Formula  Case  Theory  Remark  log10 of the net turnover frequency in s⁻¹ at 150 °C, neglecting competing reactions  log10 of the net turnover frequency in s⁻¹ at 250 °C, neglecting competing reactions  log10 of the net turnover frequency in s⁻¹ at 350 °C, neglecting competing reactions
a-HfO$_2$ (6.7 OH/nm²)  reaction O-H* + ZrCl4 → O-ZrCl3* + HCl at a full inhibitor layer of (dimethylamino)trimethylsilane (bound by SiMe3(NMe2) + H* → SiC3H9* + C2H7N; 2.5 per nm²), in-plane cell area 1.19 nm², pressure of the gas 10 Pa  transition-state theory on ωB97M-V//r2SCAN+rVV10  not checked against measurements; one patch of a glass that a learned potential made; with estimated vibrations  1.1  3.0  2.5